Simulation summary

According to DFT-PBEsol, antipolar orthorhombic (Pbca) ZrO2 with Nd on 6.25% of the cation sites and compensating vacancies on 1.56% of the O sites (clamped to the polar phase's (111) plane at +2% biaxial strain, in its own lowest orientation, one quasi-random Zr30Nd2O63 cell) (remark: not checked against measurements) has an energy relative to the polar orthorhombic Pca2_1 film of -3.2 meV per formula unit.
At the HSE06 on r2SCAN+rVV10 geometries level, the non-polar Pbcn phase of HfO2 with 6.25% of the cations replaced by Sn (on a (001) polar-phase template at -2% epitaxial strain, in its own energetically favored orientation, one Hf30Sn2O64 quasirandom configuration) (remark: not checked against measurements) shows an energy relative to the polar orthorhombic Pca2_1 film of -72.2 meV per formula unit.
According to HSE06 on r2SCAN+rVV10 geometries, barium-doped Hf0.5Zr0.5O2, antipolar orthorhombic phase (Pbca), 3.12% of cation sites doped, 1.56% of oxygen sites vacant as compensation (on a (111) polar-phase template at -3% epitaxial strain, in its own energetically favored orientation, one Zr16Hf15BaO63 quasirandom configuration) (remark: not checked against measurements) has an energy relative to the polar orthorhombic Pca2_1 film of -32.8 meV per formula unit.
According to DFT-PBEsol, polar orthorhombic (Pca21) HfO2 with La on 6.25% of the cation sites and compensating vacancies on 1.56% of the O sites (clamped to the polar phase's (111) plane at -1% biaxial strain, in its own lowest orientation, one quasi-random Hf30La2O63 cell) (remark: not checked against measurements) has an energy relative to the polar orthorhombic Pca2_1 film of 0.0 meV per formula unit.
According to DFT-PBEsol, In-doped monoclinic ZrO2 (P21/c) with In on 6.25% of cation sites and charge-compensating vacancies on 1.56% of O sites (on a (001) polar-phase template at +2% epitaxial strain, in its own energetically favored orientation, one Zr30In2O63 quasirandom configuration) (remark: not checked against measurements) has an energy relative to the polar orthorhombic Pca2_1 film of -79.0 meV per formula unit.
At the DFT (r2SCAN) level, O-deficient orthorhombic Pca2_1 Hf0.5Zr0.5O2 with uncompensated vacancies on 1.56% of the O sites (on a (111) polar-phase template at +2% epitaxial strain, in its own energetically favored orientation, one Hf16Zr16O63 quasirandom configuration) (remark: not checked against measurements) shows an energy relative to the polar orthorhombic Pca2_1 film of 0.0 meV per formula unit.
At the DFT-PBEsol level, the polar Pca2₁ phase of ZrO2 with 12.5 cat.% Ga and compensating vacancies on 3.12% of O sites (on a (111) polar-phase template at +2% epitaxial strain, in its own energetically favored orientation, one Zr28Ga4O62 quasirandom configuration) (remark: not checked against measurements; the polar phase is strongly distorted; the best-oriented polar phase is strongly distorted) shows an energy relative to the polar orthorhombic Pca2_1 film of -1.4 meV per formula unit.
According to DFT (LDA), polar orthorhombic (Pca21) ZrO2 with La on 6.25% of the cation sites and compensating vacancies on 1.56% of the O sites (clamped to the polar phase's (111) plane at -2% biaxial strain, in its own lowest orientation, one quasi-random Zr30La2O63 cell) (remark: not checked against measurements) has an energy relative to the polar orthorhombic Pca2_1 film of -0.7 meV per formula unit.
At the DFT (LDA) level, Ti-doped m-HfO2 (P21/c), 12.5 cat% Ti (on a (001) polar-phase template at -2% epitaxial strain, in its own energetically favored orientation, one Hf28Ti4O64 quasirandom configuration) (remark: not checked against measurements) shows an energy relative to the polar orthorhombic Pca2_1 film of -49.5 meV per formula unit.
At the r2SCAN+rVV10 level, polar orthorhombic (Pca21) Hf0.5Zr0.5O2 with Y on 6.25% of the cation sites and Ta on 6.25% of the cation sites (on a (001) polar-phase template at 0% epitaxial strain, in its own energetically favored orientation, one Hf14Zr14Y2Ta2O64 quasirandom configuration) (remark: not checked against measurements) shows an energy relative to the polar orthorhombic Pca2_1 film of 0.0 meV per formula unit.
At the DFT (LDA) level, the polar Pca2₁ phase of ZrO2 with 12.5 cat.% La and compensating vacancies on 3.12% of O sites (on a (001) polar-phase template at +2% epitaxial strain, in its own energetically favored orientation, one Zr28La4O62 quasirandom configuration) (remark: not checked against measurements; the polar phase is strongly distorted; the best-oriented polar phase is strongly distorted) shows an energy relative to the polar orthorhombic Pca2_1 film of -14.9 meV per formula unit.
At the HSE06 on r2SCAN+rVV10 geometries level, polar orthorhombic (Pca21) ZrO2 with Al on 6.25% of the cation sites and Ta on 6.25% of the cation sites (on a (001) polar-phase template at -2% epitaxial strain, in its own energetically favored orientation, one Zr28Al2Ta2O64 quasirandom configuration) (remark: not checked against measurements) shows an energy relative to the polar orthorhombic Pca2_1 film of -12.5 meV per formula unit.
At the DFT (r2SCAN) level, tetragonal (P42/nmc) HfO2 with Sc on 6.25% of the cation sites and compensating vacancies on 1.56% of the O sites (clamped to the polar phase's (111) plane at -2% biaxial strain, in its own lowest orientation, one quasi-random Hf30Sc2O63 cell) (remark: the same calculation in r2SCAN+rVV10 missed its lab check; the tetragonal cell is distorted, and is tetragonal only on average) shows an energy relative to the polar orthorhombic Pca2_1 film of 22.7 meV per formula unit.
At the HSE06 on r2SCAN+rVV10 geometries level, Y-doped, O-deficient tetragonal HfO2 (P42/nmc) with Y on 6.25% of cation sites and compensating vacancies on 1.56% of O sites (on a (111) polar-phase template at -2% epitaxial strain, in its own energetically favored orientation, one Hf30Y2O63 quasirandom configuration) (remark: the same calculation in r2SCAN+rVV10 missed its lab check; the tetragonal cell is distorted, and is tetragonal only on average) shows an energy relative to the polar orthorhombic Pca2_1 film of 5.1 meV per formula unit.
According to DFT (LDA), antipolar Pbca-HfO2 with 6.25% of the host cations replaced by yttrium and 6.25% by tantalum (on a (001) polar-phase template at -2% epitaxial strain, in its own energetically favored orientation, one Hf28Y2Ta2O64 quasirandom configuration) (remark: not checked against measurements) has an energy relative to the polar orthorhombic Pca2_1 film of -48.8 meV per formula unit.
At the HSE06 on r2SCAN+rVV10 geometries level, gadolinium-doped HfO2, antipolar orthorhombic phase (Pbca), 6.25% of cation sites doped, 1.56% of oxygen sites vacant as compensation (on a (111) polar-phase template at +2% epitaxial strain, in its own energetically favored orientation, one Hf30Gd2O63 quasirandom configuration) (remark: not checked against measurements) shows an energy relative to the polar orthorhombic Pca2_1 film of -8.1 meV per formula unit.
At the DFT-PBEsol level, the polar Pca2₁ phase of ZrO2 with 6.25 cat.% Ga and compensating vacancies on 1.56% of O sites (on a (111) polar-phase template at +1% epitaxial strain, in its own energetically favored orientation, one Zr30Ga2O63 quasirandom configuration) (remark: not checked against measurements) shows an energy relative to the polar orthorhombic Pca2_1 film of 0.0 meV per formula unit.
According to DFT-PBEsol, O-deficient orthorhombic Pca2_1 ZrO2 with uncompensated vacancies on 3.12% of the O sites (lattice-matched to the (001) plane of the polar phase at -2% biaxial strain, in its own lowest-energy orientation, Zr32O62 supercell) (remark: not checked against measurements) has an energy relative to the polar orthorhombic Pca2_1 film of -19.2 meV per formula unit.
According to DFT (r2SCAN), the polar Pca2₁ phase of ZrO2 with 6.25 cat.% Ba and compensating vacancies on 3.12% of O sites (on a (111) polar-phase template at 0% epitaxial strain, in its own energetically favored orientation, one Zr30Ba2O62 quasirandom configuration) (remark: not checked against measurements) has an energy relative to the polar orthorhombic Pca2_1 film of 0.0 meV per formula unit.
According to DFT (LDA), In-doped, O-deficient tetragonal HfO2 (P42/nmc) with In on 6.25% of cation sites and compensating vacancies on 1.56% of O sites (on a (111) polar-phase template at +2% epitaxial strain, in its own energetically favored orientation, one Hf30In2O63 quasirandom configuration) (remark: the same calculation in r2SCAN+rVV10 missed its lab check; the tetragonal cell is distorted, and is tetragonal only on average) has an energy relative to the polar orthorhombic Pca2_1 film of 24.3 meV per formula unit.
According to DFT-PBEsol, antipolar orthorhombic (Pbca) Hf0.5Zr0.5O2 with Y on 12.5% of the cation sites and compensating vacancies on 3.12% of the O sites (clamped to the polar phase's (001) plane at -2% biaxial strain, in its own lowest orientation, one quasi-random Hf14Zr14Y4O62 cell) (remark: not checked against measurements) has an energy relative to the polar orthorhombic Pca2_1 film of -30.2 meV per formula unit.
According to DFT-PBEsol, tetragonal (P42/nmc) HfO2 with Be on 3.12% of the cation sites and compensating vacancies on 1.56% of the O sites (clamped to the polar phase's (001) plane at -2% biaxial strain, in its own lowest orientation, one quasi-random Hf31BeO63 cell) (remark: the same calculation in r2SCAN+rVV10 missed its lab check; the tetragonal cell is distorted, and is tetragonal only on average) has an energy relative to the polar orthorhombic Pca2_1 film of 15.6 meV per formula unit.
At the DFT (LDA) level, polar orthorhombic (Pca21) ZrO2 with Y on 6.25% of the cation sites and Nb on 6.25% of the cation sites (on a (001) polar-phase template at +2% epitaxial strain, in its own energetically favored orientation, one Zr28Y2Nb2O64 quasirandom configuration) (remark: not checked against measurements) shows an energy relative to the polar orthorhombic Pca2_1 film of -9.5 meV per formula unit.
At the r2SCAN+rVV10 level, zinc-doped ZrO2, antipolar orthorhombic phase (Pbca), 3.12% of cation sites doped, 1.56% of oxygen sites vacant as compensation (on a (111) polar-phase template at -2% epitaxial strain, in its own energetically favored orientation, one Zr31ZnO63 quasirandom configuration) (remark: not checked against measurements) shows an energy relative to the polar orthorhombic Pca2_1 film of -18.0 meV per formula unit.